Calculations on InB2N3 [Cmc21] (+1.5% biaxial strain in the (100) plane) with PET-OMAD-S (machine-learned potential) yield a lowest optical phonon at the zone centre (negative if imaginary) of -118.4 cm⁻¹. Calculations on B2 AuCd (+1.6% biaxial strain in the (001) plane) with revPBE yield a lowest optical phonon at the zone centre (negative if imaginary) of 113.8 cm⁻¹. With PET-OMat-S (machine-learned potential), we obtain for CoAu3 [Pm-3m] (remark: not the ground state) a lowest optical phonon at the zone centre (negative if imaginary) of 73.00 cm⁻¹. With PBEsol+D3, we obtain for 2H-GaAs (+2% biaxial strain in the (10-10) plane) a lowest optical phonon at the zone centre (negative if imaginary) of 54.98 cm⁻¹. Calculations on Li2O [Pn-3m] with PET-OMat-S (machine-learned potential) yield a lowest optical phonon at the zone centre (negative if imaginary) of -133.9 cm⁻¹. Calculations on ScV2N2Cl [P-6m2] with PET-MAD-S 1.6 (machine-learned potential) yield a lowest optical phonon at the zone centre (negative if imaginary) of 133.8 cm⁻¹. With vdW-DF, we obtain for ZnTaO3 [Pm-3m] a lowest optical phonon at the zone centre (negative if imaginary) of -98.44 cm⁻¹. With DFT-r2SCAN, we obtain for NaI [Fm-3m] (-4.5% uniaxial strain along [111]) (remark: doubtful: differences from other cells or methods may come from unequal k-meshes, smearings or other settings) a lowest optical phonon at the zone centre (negative if imaginary) of 115.8 cm⁻¹.